- Pm-3n Nb3Pt(100) on Fm-3m CdF2(110), fit 3: r²SCAN+rVV10 d_min (film–substrate) 2.07 angstrom, interfacial dipole shift -0.0437 eV
- cubic LaPb3(111)/cubic BAs(111)A, fit 2: r²SCAN+rVV10 d_min (film–substrate) 2.46 angstrom, interfacial dipole shift -0.614 eV
- Fm-3m Au(111) on Fm-3m SrO(100): r²SCAN+rVV10 d_min (film–substrate) 2.73 angstrom, interfacial dipole shift 2.06 eV
- cubic BAs(110)/cubic SiC2N4(110): r²SCAN+rVV10 d_min (film–substrate) 1.45 angstrom, interfacial dipole shift 0.335 eV
- Fm-3m Pt(111) on I-42d AgAlTe2(101): r²SCAN+rVV10 d_min (film–substrate) 2.35 angstrom, interfacial dipole shift 0.872 eV
- bct In(110)/cubic RbBr(100): r²SCAN+rVV10 d_min (film–substrate) 4.14 angstrom, interfacial dipole shift 0.635 eV
- full-Heusler Co2FeAl(100)/B3 AlSb(100): r²SCAN+rVV10 d_min (film–substrate) 2.27 angstrom, interfacial dipole shift -0.984 eV
- tetragonal MnGa(001)/cubic NaCl(100): r²SCAN+rVV10 d_min (film–substrate) 3.42 angstrom
- cubic CuI(111)A/rhombohedral B(10-11): r²SCAN+rVV10 d_min (film–substrate) 2.05 angstrom, interfacial dipole shift -0.877 eV
- trigonal Ti2O(01-11)/hexagonal GaN(10-10): r²SCAN+rVV10 d_min (film–substrate) 2.00 angstrom, interfacial dipole shift -0.358 eV
- face-centered cubic Pt(100)/trigonal La2O3(01-11), fit 4: r²SCAN+rVV10 d_min (film–substrate) 2.01 angstrom, interfacial dipole shift 1.97 eV
- tetragonal Pt2Si(100)/hexagonal Si3N4(10-10): r²SCAN+rVV10 d_min (film–substrate) 2.08 angstrom, interfacial dipole shift -0.885 eV
- orthorhombic SrHfO3(010)/tetragonal AgLaOS(001): r²SCAN+rVV10 d_min (film–substrate) 2.31 angstrom
- orthorhombic PtSi(100)/tetragonal Pb2ZrTiO6(110) [perovskite (100)]: r²SCAN+rVV10 d_min (film–substrate) 1.67 angstrom, interfacial dipole shift 1.90 eV
- Fm-3m LaH2(111) on Fm-3m LiF(100): r²SCAN+rVV10 d_min (film–substrate) 2.10 angstrom, interfacial dipole shift 0.678 eV
- cubic SrTl(110)/cubic CaO(100): r²SCAN+rVV10 d_min (film–substrate) 2.62 angstrom, interfacial dipole shift 1.55 eV
- Fm-3m Cu(111) on P-3m1 Sc2C(0001): r²SCAN+rVV10 d_min (film–substrate) 2.58 angstrom, Φ(film) − Φ(substrate) 0.732 eV
- β-Ta2N(10-10)/hexagonal AlN(11-20): r²SCAN+rVV10 d_min (film–substrate) 2.06 angstrom, interfacial dipole shift 0.137 eV
- cubic HfRu(100)/tetragonal SnO2(110), fit 4: r²SCAN+rVV10 d_min (film–substrate) 2.06 angstrom, interfacial dipole shift -1.50 eV
- B1 NdSb(100)/trirutile ZnSb2O6(100): r²SCAN+rVV10 d_min (film–substrate) 2.13 angstrom, interfacial dipole shift -2.37 eV
- face-centered cubic Pt(110)/orthorhombic Ge2ON2(110): r²SCAN+rVV10 d_min (film–substrate) 1.99 angstrom, interfacial dipole shift -0.180 eV
- face-centered cubic Al(111)/cubic ZnS(111)A, fit 2: r²SCAN+rVV10 d_min (film–substrate) 2.28 angstrom, interfacial dipole shift -0.794 eV
- rhombohedral Sb(01-15)/α-GaF3(0001): r²SCAN+rVV10 d_min (film–substrate) 2.58 angstrom, interfacial dipole shift -3.47 eV
- 3C-Ag(100)/orthorhombic YF3(010): r²SCAN+rVV10 d_min (film–substrate) 2.66 angstrom, interfacial dipole shift 0.418 eV